DFT results

Compound & Symmetry & Method & Equilibrium volume V$_0$ from ML force field relaxation only (no DFT relaxation) [Å³ per atom] & MLIP formation energy (MLIP-relaxed structure, no DFT relaxation) [eV per atom] & MLIP energy above competing phases (MLIP-relaxed structure, no DFT relaxation) [meV per atom] \\
\hline
Au$_2$Mg$_5$Pd$_6$ & I4/mmm & a learned potential, on a structure that the potential relaxed and DFT didn't & 15.45 & -0.613 & 59 \\
LiWAl & P4/nmm & a learned potential, on a structure that the potential relaxed and DFT didn't & 16.04 & -0.017 & 123 \\
LaSb$_3$SnZr$_3$ & Fmmm & a learned potential, on a structure that the potential relaxed and DFT didn't & 25.17 & -0.817 & 134 \\
O$_{12}$Rb$_3$Sc$_2$V$_3$ & Ia$\bar{3}$d & a learned potential, on a structure that the potential relaxed and DFT didn't & 14.39 & -2.780 & 52 \\